DFT results

## orthorhombic Ga5AlAs6 [C222]
PBE results
remark: without LO-TO splitting
highest Γ-point phonon frequency: 346 cm⁻¹

## tetragonal HfTiZr2O8 [I-42m], +1.5% (110) biaxial strain
PBE results
strain energy: 1.827 meV atom⁻¹
average in-plane stress (σ_xx + σ_yy)/2 (tensile > 0): 1.939 GPa

## PtAsF, sheet, +0.75% uniaxial strain in its plane, at right angles to a shortest lattice vector
PBEsol results
remark: doubtful
ionisation energy: 6.1 eV

## tetragonal Co5Ge2Si3 [P4/mmm], +0.5% (001) biaxial strain
PBE results
magnetic moment: 0.3 μ_B/atom